clean monoclinic HfO₂(001), ordered monolayer of the carboxylic acid C5H10O2 (R-COOH → RCOO* + H*, R = butyl, H* on a surface anion) by optB88-vdW on rev-vdW-DF2 geometries (remark: not checked against measurements; a small difference, which magnifies errors; at one density or more, includes a rearrangement of the surface) => differential reaction energy per molecule from 2.53 to 3.79 molecules/nm² (negative = favorable) -2.4 eV